Computed values

Crystal, System, Theory, Remark, Result
amorphous gallium zinc oxide with an atomic Ga:Zn ratio of 5:1, "O atom (neighbours Ga at 1.77 Å (which has 4 O), Zn at 1.86 Å (4 O), Ga at 1.88 Å (4 O)), defect-free, quenched sample 2, 1 eV broadening, energy scale calibrated to ZnO's measured peak", LAK with a full core hole on r2SCAN geometries, such values missed their lab check; a learned potential made the glass, onset of the O K-edge absorption (where the cross-section reaches 0.25 Mb) 532.92 eV; centroid of the O K-edge absorption (over 528 to 548 eV) 538.95 eV; peak energy of the O K-edge absorption (1st of 3 peaks) 535.4 eV; peak energy of the O K-edge absorption (2nd of 3 peaks) 537.2 eV; peak energy of the O K-edge absorption (3rd of 3 peaks) 544.3 eV
AlAs (aluminum arsenide), "O(As)-Be(Al) pair, charge 0, C3v symmetry, local vibrational mode: the 4th highest of 7, mostly of atoms other than the defect's O and Be, 2-fold degenerate, in a phonon gap", DFT-r2SCAN, "its lab check passed, but had no case like this", harmonic wavenumber 311 cm-1